DFT results

At the HSE06 hybrid DFT level, silver-site palladium (next to 4 Ag, 5 Co and 3 Cu) in Cu3Ag2Co2 in #8 (1 out of 10) (remark: doubtful: the cells may be in different spin or electronic states, so their differences needn't come from the stated change) shows a spin polarisation near the Fermi level of -22.42 %, a net spin moment of the cell of 19.94 μB and a largest spin moment on one atom of 2.265 μB.
At the r²SCAN+D3(BJ) level, a neutral zinc-on-titanium antisite defect (site 3 of 3) in ZnIr6Ti5 in #12 (relative to the pure elements, supercell of 24 atoms) shows a formation energy of 0.37 eV.
According to DFT-LDA, the (1 0 0) surface of ordered Zr0.5Ti0.5Si in #31 (film thickness 7.4 Å) has a work function of 4.00 eV.
According to MACE-MPA-0 (machine-learned potential), In substituting for Ga (site 1 of 2) in Ga4Al2P3As3 in P-4m2 (1 in 16) has a substitution energy of 0.49 eV.
According to DFT-LDA, ZnNi2ScY in #44 has a density of states within about 0.2 eV of the Fermi level of 0.697 states/eV per atom.
At the DFT (PBEsol) level, the (0 0 1) surface of NiTi3 in #63 (film thickness 6.1 Å) shows a surface energy of 2.16 J/m².
According to HSE06 hybrid DFT, the (11-20) surface of ordered Ba0.5Ca0.5S in #194 (film thickness 4.2 Å) has an ionization potential of 4.59 eV.
According to r2SCAN meta-GGA, Zn4MgS4Te in #160 has a volume of 21.9 Å³ per atom.
At the r2SCAN meta-GGA level, a (100) slab of WB (~10 Å thick, outermost W replaced by Fe) shows a theoretical band gap of 0.00 eV.
At the DFT (PBEsol) level, silver-site indium in AgCoMo6 in #200 (1 out of 4) shows a lattice constant a of 4.922 Å, a mean distance from the doped site to its 12 nearest neighbours of 2.790 Å and a change in volume per atom of 0.574 %.
At the MACE-MPA-0 (machine-learned potential) level, a neutral phosphorus-on-arsenic antisite defect (site 3 of 4) in Ga5InP2As4 in #25 (relative to the pure elements, supercell of 24 atoms) shows a formation energy of -0.12 eV.
At the DFT (PBEsol) level, a neutral aluminum-on-platinum antisite defect (12-fold site) in AlPdPt2 in #69 (simulation box of 32 atoms) shows a density of states within about 0.4 eV of the Fermi level of 0.479 states/eV per atom.
According to DFT (PBEsol), BaSrAgSbO6 in I-4 (remark: doubtful) has a mean electron effective mass of 1.59 electron masses.
At the r2SCAN meta-GGA level, the (0001) surface of Pd3Rh2 in #166 (film thickness 11.1 Å) shows a surface energy of 2.63 J/m².
At the r²SCAN+rVV10+SOC level, a neutral In-on-Ba antisite in BaCu2InS4 in I-42m (32-atom cell, from the pure elements) (remark: doubtful: it includes the strain energy of another functional's geometry) shows a formation energy of 4.65 eV.
At the r2SCAN meta-GGA level, the (10-11) surface of Zn4AgAu2 in #166 (film thickness 11.1 Å) shows a theoretical band gap of 0.00 eV.
At the HSE06 hybrid DFT level, the (0 1 0) surface of ordered Cd0.75Hg0.25O in #31 (film thickness 12.7 Å) shows an electron affinity of 5.46 eV.
According to HSE06 hybrid DFT, barium-site sodium (10-fold site) in Ba3SiO5 in #140 (1 out of 12) (remark: doubtful: the run may have ended in a false, metastable or unconverged electronic or spin state) has a theoretical widest gap near the Fermi level of 4.740 eV, a theoretical gap between filled and empty levels of 0.000 eV and a largest spin moment on one atom of 0.272 μB.
At the r²SCAN+D3(BJ) level, a neutral F vacancy (next to 1 Li, 1 Na and 2 Y) in NaLiY2F8 in Cmcm (24-atom cell) shows a theoretical widest gap near the Fermi level of 5.590 eV and a theoretical gap between filled and empty levels of 1.112 eV.
At the HSE06 hybrid DFT level, a (10-10) film of La3Bi2Se (about 12 Å thick (on the ordered crystal's own axes), with Sb for the outermost Bi) shows a work function of 3.04 eV.
According to DFT (PBEsol), Mn3Zr3Ge2Si in #189 has a formation energy of -0.68 eV per atom.
According to HSE06 hybrid DFT, the (0 0 1) surface of TlK2Cl3 in #71 (film thickness 20.0 Å) has a mean distance to the nearest neighbour of 3.127 Å, a distance between the film's outermost nuclei of 18.12 Å and a shortest distance between two atoms of 3.047 Å.
At the r2SCAN meta-GGA level, molybdenum-site niobium in MoTiC2 in #166 (1 out of 7) shows a substitution energy of -1.29 eV.
According to r2SCAN meta-GGA, the (001) surface of ZrCuGe in Pnma (14.6 Å film) has a mean distance to the nearest neighbour of 2.560 Å, a distance between the film's outermost nuclei of 13.68 Å and a shortest distance between two atoms of 2.421 Å.
According to r²SCAN-L, the (110) surface of Mg2Y2Cu in Ibam (11.5 Å film) (remark: doubtful: it includes the strain energy of another functional's geometry) has a surface energy of 0.94 J/m².
At the r2SCAN meta-GGA level, the (11-20) surface of AlPd6Ba2Sb in #166 (film thickness 6.8 Å) (remark: doubtful: the cells may differ in a second way, such as a distortion that only some of them made, so their differences needn't come from the stated change) shows a distance between the film's outermost nuclei of 5.458 Å.
At the SOGGA level, Co2PdPt3Si6 in #25 shows a volume of 13.0 Å³ per atom.
At the DFT (PBEsol) level, the (101) surface of Fe5Co3Pd2 in P4/mmm (10.8 Å film) shows a density of states within about 0.2 eV of the Fermi level of 0.741 states/eV per atom and a spin polarisation near the Fermi level of -57.71 %.
At the r2SCAN meta-GGA level, Cr substituting for V in Li3VOF5 in P1 (1 in 4) shows a net spin moment of the cell of 5 μB and a largest spin moment on one atom of 1.728 μB.
At the r2SCAN meta-GGA level, the (10-11) surface of Ag3CuIn3 in P63/mmc (7.6 Å film) shows a surface energy of 0.75 J/m².
According to TM, a neutral vacant lanthanum site in GaPdLaN in #129 (relative to the pure elements, supercell of 32 atoms) (remark: doubtful: it includes the strain energy of another functional's geometry) has a formation energy of 4.81 eV.
At the HSE06 hybrid DFT level, the (1 1 0) surface of AlCuCoRu in #216 (film thickness 4.1 Å) (remark: doubtful: it includes the strain energy of another functional's geometry) shows a surface energy of 1.53 J/m².